Simulation summary

According to r2SCAN+rVV10, one Ar atom in SnO2 glass (energetically preferred site in one glass model, centered 1.42 Å from the nearest atom of the unperturbed network, closest approach Ar–O at 2.47 Å, guest at rest) (remark: a learned potential made the glass; bonds of the glass change) has a harmonic wavenumber of the guest with the glass held still (highest mode) of 310 cm-1, a harmonic wavenumber of the guest with the glass held still (2nd highest mode) of 170 cm-1 and a harmonic wavenumber of the guest with the glass held still (3rd highest mode) of 140 cm-1.
At the r2SCAN+rVV10 level, one H2 molecule in As2Se3 glass (transition-state structure in one cell's limiting constriction, whose centre lies 2.31 Å from the nearest atom of the undistorted network, shortest contact 2.45 Å from guest H to host Se) (remark: a learned potential made the glass; a lower path may be missing) shows a harmonic wavenumber of the guest with the glass held still (highest mode) of 4240 cm-1, a harmonic wavenumber of the guest with the glass held still (2nd highest mode) of 590 cm-1, a harmonic wavenumber of the guest with the glass held still (3rd highest mode) of 540 cm-1, a harmonic wavenumber of the guest with the glass held still (4th highest mode) of 330 cm-1 and a harmonic wavenumber of the guest with the glass held still (5th highest mode) of 230 cm-1.
According to r2SCAN+rVV10, one NH3 molecule in SiO2 glass (at one cell's bottleneck, in a ring of 11 Si and 11 O atoms, centred 2.2 Å from the nearest atom of the undisturbed glass, closest contact H to O 2.10 Å, at the transition state) (remark: a learned potential made the glass; a lower path may be missing) has a harmonic wavenumber of the guest with the glass held still (highest mode) of 3690 cm-1, a harmonic wavenumber of the guest with the glass held still (2nd highest mode) of 3620 cm-1, a harmonic wavenumber of the guest with the glass held still (3rd highest mode) of 3510 cm-1, a harmonic wavenumber of the guest with the glass held still (4th highest mode) of 1660 cm-1, a harmonic wavenumber of the guest with the glass held still (5th highest mode) of 1640 cm-1 and a harmonic wavenumber of the guest with the glass held still (6th highest mode) of 1100 cm-1.
According to r2SCAN+rVV10, one H2O molecule in Na2Si2O5 glass (energetically preferred site in one glass model, centered 1.88 Å from the nearest atom of the unperturbed network, closest approach H–O at 1.55 Å, guest at rest) (remark: a learned potential made the glass; bonds of the glass change; for the intact gas, which may also react with the glass) has a harmonic wavenumber of the guest with the glass held still (highest mode) of 3070 cm-1, a harmonic wavenumber of the guest with the glass held still (2nd highest mode) of 2850 cm-1, a harmonic wavenumber of the guest with the glass held still (3rd highest mode) of 1710 cm-1, a harmonic wavenumber of the guest with the glass held still (4th highest mode) of 1070 cm-1, a harmonic wavenumber of the guest with the glass held still (5th highest mode) of 960 cm-1 and a harmonic wavenumber of the guest with the glass held still (6th highest mode) of 800 cm-1.